Computed values

Task: estimate the DFT (PBEsol) result for HgWO4 (C2/c, #15) (remark: doubtful: two programs disagree under PBEsol).
Answer: static k value 13.5

Q: What does DFT (PBEsol) give for CsNaLiTaS4 (I-4, #82) (at 4 GPa)?
A: The static k value is 7.9.

Task: estimate the r²SCAN+D3(BJ) result for BaRaPd2O6 (P3m1, #156).
Answer: static k value 15.3

Task: estimate the DFT (PBEsol) result for InScAl3N5 (R3m) (+1.2% uniaxial strain along [0001]).
Answer: static k value 10.8

Task: estimate the DFT (PBEsol) result for TlSbTeO6 (P312, #149) (-2% biaxial strain in the (0001) plane).
Answer: static k value 11.2

Task: estimate the r2SCAN meta-GGA result for TlTeS (P1, #1) (+2.25% biaxial strain in the (001) plane) (remark: doubtful).
Answer: static k value 23.0

Task: estimate the DFT (PBEsol) result for KIrS2 (P3m1, #156) (remark: doubtful).
Answer: static k value 10.5

Q: What does DFT (PBEsol) give for ordered K0.5Li0.5O (P6_3/mmc, #194)?
A: The static k value is 7.8.